Calculated properties

rhombohedral Zn₃GaRhO₆ (zinc gallium rhodium oxide) (R3m, rhombohedral); r2SCAN; incompressibility 184 GPa
LiAuGa (P63/mmc); r2SCAN; incompressibility 77 GPa
orthorhombic InS (indium sulfide) (Pnma, orthorhombic); r2SCAN+rVV10; incompressibility 32 GPa
orthorhombic LiLuCo₂B₈ (lithium lutetium cobalt boride) (Amm2, orthorhombic); r2SCAN; incompressibility 209 GPa
tetragonal BaSrZnN₂ (barium strontium zinc nitride) (P4/mmm, tetragonal); r2SCAN+rVV10; incompressibility 67 GPa
cubic LiIrSb (lithium iridium antimonide) (F4̄3m, cubic); PBEsol; incompressibility 112 GPa
tetragonal Li₂BeF₄ (lithium beryllium fluoride) (I4̄2m, tetragonal); r2SCAN+rVV10; incompressibility 46 GPa
Heusler Rh₂CuSn (Fm3̄m, cubic); r2SCAN; incompressibility 200 GPa
tetragonal BaSrH₂I₂ (P4mm, tetragonal); r2SCAN; incompressibility 23 GPa
rhombohedral Sm₂CoAlO₆ (samarium cobalt aluminum oxide) (R3̄, rhombohedral); r2SCAN+U; incompressibility 214 GPa
YMgSn (I4/mmm); r2SCAN; incompressibility 62 GPa
trigonal Dy₂Sc₃S₆ (dysprosium scandium sulfide) (P3̄1c, trigonal); r2SCAN; incompressibility 84 GPa
cubic Na₁₂BeTe₃F₈ (I4̄3m, cubic); r2SCAN; incompressibility 37 GPa
monoclinic NaBi₂InO₆ (sodium bismuth indium oxide) (P2₁, monoclinic); r2SCAN; incompressibility 107 GPa
tetragonal PrCu₂Si₂ (praseodymium copper silicide) (I4/mmm, tetragonal); r2SCAN; incompressibility 118 GPa
rhombohedral La₂AlRhO₆ (lanthanum aluminum rhodium oxide) (R3̄, rhombohedral); r2SCAN; incompressibility 197 GPa